Calculated properties

Within GGA-PBEsol, Ta4W5 (space group C2/m) is found to have an average volume per atom of 16.4 Å³/atom.
Within GGA-PBEsol, Pb2CdSn2S5 (space group R-3m) ((0001)-plane biaxial strain: +0.5%) is found to have an average volume per atom of 23.7 Å³/atom.